Simulation summary

non-crystalline gallium-germanium-antimony-tellurium (28 at.% Ga, 14 at.% Ge, 15 at.% Sb and 43 at.% Te) was studied in r2SCAN with HSE06's shift (remark: a learned potential made the glass; this method failed a lab check: Tauc gap, between like materials), where its computed E_Tauc equals 0.641 eV. non-crystalline indium-germanium-arsenic-selenium (16 at.% In, 19 at.% Ge, 5 at.% As and 60 at.% Se) was studied in r2SCAN with HSE06's shift (remark: a learned potential made the glass; this method failed a lab check: Tauc gap, between like materials), where its computed E_Tauc equals 1.388 eV. Within r2SCAN with HSE06's shift, non-crystalline Zr-doped Al2O3 (21 cation % Zr) (remark: a learned potential made the glass) is found to have a computed E_Tauc of 5.430 eV and an optical constant n at 633 nm of 1.815. non-crystalline Bi-Ta-O (cation ratio Bi:Ta = 70:30) was studied in r2SCAN with HSE06's shift (remark: a learned potential made the glass), where its computed E_Tauc equals 3.636 eV and its optical constant n at 633 nm equals 2.312. Within r2SCAN with HSE06's shift, amorphous Ta58Nb28Hf14 oxide (remark: a learned potential made the glass) is found to have a computed E_Tauc of 4.339 eV and an optical constant n at 633 nm of 2.115. Within r2SCAN with HSE06's shift, non-crystalline Al-Si-O (cation ratio Al:Si = 54:46) (remark: a learned potential made the glass) is found to have a computed E_Tauc of 6.286 eV and an optical constant n at 633 nm of 1.581. Within r2SCAN with HSE06's shift, non-crystalline antimony-tellurium (41 at.% Sb and 59 at.% Te) (remark: a learned potential made the glass; this method failed a lab check: Tauc gap, between like materials) is found to have a computed E_Tauc of 0.662 eV. Within r2SCAN with HSE06's shift, amorphous La31Ti30Ta28W11 oxide (remark: a learned potential made the glass) is found to have a computed E_Tauc of 4.464 eV and an optical constant n at 633 nm of 2.155. Within r2SCAN with HSE06's shift, non-crystalline arsenic-tellurium-selenium (38 at.% As, 25 at.% Te and 37 at.% Se) (remark: a learned potential made the glass; this method failed a lab check: Tauc gap, between like materials) is found to have a computed E_Tauc of 1.051 eV. Within r2SCAN with HSE06's shift, non-crystalline arsenic-antimony-selenium-sulfur (31 at.% As, 26 at.% Sb, 18 at.% Se and 25 at.% S) (remark: a learned potential made the glass; this method failed a lab check: Tauc gap, between like materials) is found to have a computed E_Tauc of 1.166 eV. non-crystalline B-Mg-Ca-O (cation ratio B:Mg:Ca = 55:29:16) was studied in r2SCAN with HSE06's shift (remark: a learned potential made the glass), where its computed E_Tauc equals 6.700 eV and its optical constant n at 633 nm equals 1.613. non-crystalline Al-Hf-Nb-O (cation ratio Al:Hf:Nb = 63:30:7) was studied in r2SCAN with HSE06's shift (remark: a learned potential made the glass), where its computed E_Tauc equals 4.525 eV and its optical constant n at 633 nm equals 1.884. non-crystalline Si31.9Al10.1O16.2N41.8 was studied in r2SCAN with HSE06's shift (remark: a learned potential made the glass), where its computed E_Tauc equals 4.852 eV and its optical constant n at 633 nm equals 1.909. Within r2SCAN with HSE06's shift, amorphous Ge24Te44Se32 (remark: a learned potential made the glass; this method failed a lab check: Tauc gap, between like materials) is found to have a computed E_Tauc of 0.821 eV. amorphous Ge14Si14As8Te64 was studied in r2SCAN with HSE06's shift (remark: a learned potential made the glass; this method failed a lab check: Tauc gap, between like materials), where its computed E_Tauc equals 0.677 eV. non-crystalline Mg/Al-doped SiO2 (11 cation % Mg and 8 cation % Al) was studied in r2SCAN with HSE06's shift (remark: a learned potential made the glass), where its computed E_Tauc equals 6.985 eV and its optical constant n at 633 nm equals 1.487.